We ran DFT-LDA on YMoO$_{4}$ (No. 15) (remark: doubtful: it includes the strain energy of another functional's geometry) and found that its ΔH$_{f}$ is -3.06 eV per atom.
When Ag2In5Al (I4/mmm) is calculated with DFT-LDA (remark: doubtful: it includes the strain energy of another functional's geometry), the ΔH$_{f}$ is 0.10 eV per atom.
When AuIrTe$_{2}$ (No. 166) is calculated with GGA-PBEsol (remark: doubtful: two programs disagree under PBEsol), the ΔH$_{f}$ is 0.00 eV per atom.
When VZr2S3Se3 (P3m1) is calculated with GGA-PBEsol (remark: doubtful: it includes the strain energy of another functional's geometry), the ΔH$_{f}$ is -1.25 eV per atom.
We ran r²SCAN on AuIn$_{5}$ (No. 123) and found that its ΔH$_{f}$ is -0.05 eV per atom.
When Heusler MnPd$_{2}$Sn is calculated with MACE-MPA-0 (machine-learned potential), the ΔH$_{f}$ is -0.43 eV per atom.
When Zn$_{2}$ZrO$_{4}$ (No. 74) is calculated with SevenNet-l3i5+D3(BJ) (machine-learned potential), the ΔH$_{f}$ is -2.18 eV per atom.
We ran r²SCAN on MgGa$_{2}$SiO$_{6}$ (No. 146) and found that its ΔH$_{f}$ is -2.49 eV per atom.